DFT results

Formula & Symmetry & Case & Method & Remark & Result \\
\hline
As$_2$OS$_2$ & P2$_1$/c, monoclinic & (010) facet, against: water & HSE06, as a correction to r²SCAN+rVV10 & - & ionization energy I from DFT-HSE06 6.41 eV; depth of the HSE06 conduction band minimum below the vacuum level 3.16 eV \\
InOSc & R$\bar{3}$m, rhombohedral & neutral vacancy on the O sublattice, oxygen-rich environment & r2SCAN & - & defect formation enthalpy ΔH$_f$ 6.32 eV \\
Mg$_2$N$_4$SiSn & Pc, monoclinic & (110) facet & r2SCAN & may be polar & surface energy per unit area 1.98 J m-2 \\
Mn$_{11}$NP$_{23}$W & P1, triclinic & - & r2SCAN & - & density ρ 5.16 g/cm³; cohesive energy E$_c$ 3.85 eV atom⁻¹; Fermi-level density of states 0.186 per eV per atom \\
MgB12C2 & Imma & interstitial H & the study of a defect (r²SCAN+rVV10, against HSE06's band edges) & - & defect formation energy at mid-gap under the most favorable growth conditions 2.41 eV; formation energy of H_i⁺ at the VBM 0.94 eV \\
CsInSe$_2$ & R$\bar{3}$m, rhombohedral & spin-unpolarized & r²SCAN+rVV10 & - & mean atomic volume 30.1 Å³/atom \\
Ho$_3$LuO$_{14}$Pb$_4$ & R$\bar{3}$m, rhombohedral & start: r²SCAN & G0W0 from r²SCAN & 4f levels left out & smallest direct quasiparticle gap from G0W0 on top of r2SCAN 2.42 eV; E$_g$,dir − E$_g$ (G0W0 on r2SCAN) 0.00 eV \\
Mg$_3$Ni$_4$O$_{24}$ScTi$_8$ & R$\bar{3}$, rhombohedral & - & r2SCAN & - & mean atomic volume 10.2 Å³/atom \\
orthorhombic FeO$_3$Y & - & - & PBEsol & - & ΔH$_f$ -2.49 eV atom⁻¹ \\
Sb$_7$Te & R$\bar{3}$m, rhombohedral & (0001) facet & r²SCAN+rVV10 & - & ionization energy 4.20 eV \\
Al$_6$F$_{27}$RbSi$_2$ & P6$_3$/mmc, hexagonal & - & r2SCAN & - & net spin moment 0.00 μB/atom \\
B$_2$LaLuO$_6$ & Pmc2$_1$, orthorhombic & - & r2SCAN & - & density ρ 6.14 g/cm³; energy above the convex hull of competing phases 18 meV/atom; cohesive energy E$_c$ 7.09 eV atom⁻¹ \\
N$_2$SrZr & P4/nmm, tetragonal & - & r2SCAN & - & E$_{form}$ of the lowest-energy stoichiometric antisite pair 2.47 eV \\
Fe$_4$GaMn & P$\bar{1}$, triclinic & (100) facet & r2SCAN & - & surface energy per unit area 2.00 J m-2 \\
Na2Ta5N8 & P2/c & - & r2SCAN & - & ΔH$_f$ -1.15 eV atom⁻¹ \\
HgTiV$_2$W$_4$ & P4/nmm, tetragonal & - & r2SCAN & - & bulk modulus K 190 GPa \\
Cs$_2$O$_{13}$S$_4$ & P$\bar{1}$, triclinic & - & r²SCAN+rVV10 & - & mean atomic volume 16.2 Å³/atom \\
YThSi2 & C2/c & (110) surface & r2SCAN & - & surface energy per unit area 1.14 J m-2 \\
C$_3$GaNb$_4$ & P6$_3$/mmc, hexagonal & - & r2SCAN & - & net spin moment 0.00 μB/atom \\
B$_6$Fe$_{23}$ & Cmmm, orthorhombic & - & r2SCAN & - & shear modulus 98 GPa; modulus of elasticity 251 GPa \\
Ni$_7$P$_2$Zn & I4/mmm, tetragonal & - & r2SCAN & - & density ρ 7.85 g/cm³; energy above the convex hull of competing phases 21 meV/atom; cohesive energy E$_c$ 4.47 eV atom⁻¹; Fermi-level density of states 0.50 per eV per atom \\
N$_8$Nb$_3$Zr$_5$ & Im$\bar{3}$m, cubic & - & PBEsol & - & density ρ 7.79 g/cm³; energy above the convex hull of competing phases 63 meV/atom; Fermi-level density of states 0.34 per eV per atom \\
ErSc4SbAs4 & I4/m & - & r2SCAN & - & shear modulus 54 GPa; modulus of elasticity 135 GPa \\
IPbSbSeTe & Pnma, orthorhombic & - & HSE06 & - & computed energy band gap 1.65 eV \\